Computed values

reactant complex (RC) for the ligand-exchange reaction RhF₆ + AlCl₃ → RhClF₅ + AlCl₂F in the gas phase, spin-3/2 state
functional: ωB97M-V//ωB97X-D3(BJ)
remark: not checked against measurements
ΔH(298 K) relative to separated reactants: -260.0 kJ/mol

entrance-channel complex of the gas-phase AlH(CH₃)₂ + Si₂Cl₆ → Al(SiCl₃)(CH₃)₂ + SiHCl₃ silylation, in the singlet electronic state
functional: PW6B95-D3(BJ)//ωB97X-D3(BJ)
remark: not checked against measurements
ΔH(298 K) relative to separated reactants: -35.5 kJ/mol

reactant complex (RC) for the ligand-exchange reaction TaF₅ + Zn(C₂H₅)₂ → Ta(C₂H₅)F₄ + Zn(C₂H₅)F in the gas phase, in the singlet electronic state
functional: PBE0-D3(BJ)//ωB97X-D3(BJ)
remark: not checked against measurements
ΔH(298 K) relative to separated reactants: -20.1 kJ/mol

the reactant complex of the gas-phase reaction Al(CH3)3 + SiCl(OSiH3)3 → Al(CH3)2Cl + Si(CH3)(OSiH3)3, singlet; second reactant: a molecular model of a chloride; surface modeled: silica
functional: r2SCAN-D4//ωB97X-D3(BJ)
remark: not checked against measurements
ΔH(298 K) relative to separated reactants: -49.0 kJ/mol

reactant complex of the gas-phase reaction Al(CH3CH(CH3)O)(CH3)2 + Si(NH2)(OSiH3)3 → Al(NHSi(OSiH3)3)(CH3CH(CH3)O)(CH3) + CH4, singlet; second reactant: a molecular model of an amino group on oxide; surface modeled: silicon oxynitride
functional: PBE0-D3(BJ)//ωB97X-D3(BJ)
remark: not checked against measurements
ΔH(298 K) relative to separated reactants: -111.4 kJ/mol

the reactant complex of the gas-phase ligand exchange MoBr4 + Si2H6 → MoHBr3 + SiH3SiH2Br, triplet
functional: PBE0-D3(BJ)//ωB97X-D3(BJ)
remark: not checked against measurements
ΔH(298 K) relative to separated reactants: -15.3 kJ/mol

the reactant complex of the gas-phase reaction Mo(CO)5 + SiH3OH → MoH(OSiH3)(CO)5, singlet; second reactant: a molecular model of a lone silanol, in its smallest model; surface modeled: silica
functional: r2SCAN-D4//ωB97X-D3(BJ)
remark: not checked against measurements
ΔH(298 K) relative to separated reactants: -78.7 kJ/mol

product complex of the gas-phase abstraction TiCpCl3 + SiH3 → TiCpCl2 + SiH3Cl, spin doublet
functional: PW6B95-D3(BJ)//ωB97X-D3(BJ)
remark: not checked against measurements
ΔH(298 K) relative to separated reactants: -141.7 kJ/mol

the reactant complex of the gas-phase insertion SiH(N(CH3)2)3 + SiH2 → CH3N(CH3)Si(N(CH3)2)(SiH3)N(CH3)CH3, singlet
functional: PBE0-D3(BJ)//ωB97X-D3(BJ)
remark: not checked against measurements
ΔH(298 K) relative to separated reactants: -126.4 kJ/mol

reactant complex (RC) for the ligand-exchange reaction HfCl₄ + SiH₃N(CH₃)₂ → Hf(N(CH₃)₂)Cl₃ + SiH₃Cl in the gas phase, in the singlet electronic state
functional: r2SCAN-D4//ωB97X-D3(BJ)
remark: not checked against measurements
ΔH(298 K) relative to separated reactants: -67.1 kJ/mol

the reactant complex of the gas-phase ligand exchange Mo(CH2CHCH2)Cp(CO)2 + Al(CH3)3 → Mo(CH2CHCH2)(CH3)(CO)2 + Al(CH3)2Cp, singlet
functional: PW6B95-D3(BJ)//ωB97X-D3(BJ)
remark: not checked against measurements
ΔH(298 K) relative to separated reactants: -50.8 kJ/mol

product complex of the gas-phase ligand exchange Pt(MeCp)(CH3)3 + AlI3 → Pt(MeCp)(CH3)2I + Al(CH3)I2, in the singlet electronic state
functional: PBE0-D3(BJ)//ωB97X-D3(BJ)
remark: not checked against measurements
ΔH(298 K) relative to separated reactants: -93.8 kJ/mol

the reactant complex of the gas-phase reaction Ru(C2H5)Cp(CO)2 + SiCl(OSiH3)3 → RuCpCl(CO)2 + Si(OSiH3)3(CH2CH3), singlet; second reactant: a molecular model of a chloride; surface modeled: silica
functional: PW6B95-D3(BJ)//ωB97X-D3(BJ)
remark: not checked against measurements
ΔH(298 K) relative to separated reactants: -26.7 kJ/mol

the product complex of the gas-phase abstraction TaI5 + CH3 → TaI4 + CH3I, doublet
functional: r2SCAN-D4//ωB97X-D3(BJ)
remark: not checked against measurements; strong spin-orbit coupling is left out
ΔH(298 K) relative to separated reactants: -58.0 kJ/mol

reactant complex of the gas-phase abstraction Rh(acac)(cod) + OH → Rh(cyclo[CH2CH2CHCHCH2CHCHCH])(acac) + H2O, doublet; acac: acetylacetonate, cod: 1,5-cyclooctadiene
functional: PW6B95-D3(BJ)//ωB97X-D3(BJ)
remark: not checked against measurements
ΔH(298 K) relative to separated reactants: -129.5 kJ/mol

initial complex formed between TaI₅ and SiH₂ in the gas phase en route to the insertion product Ta(SiH₂I)I₄, in the singlet electronic state
functional: PW6B95-D3(BJ)//ωB97X-D3(BJ)
remark: not checked against measurements
ΔH(298 K) relative to separated reactants: -148.9 kJ/mol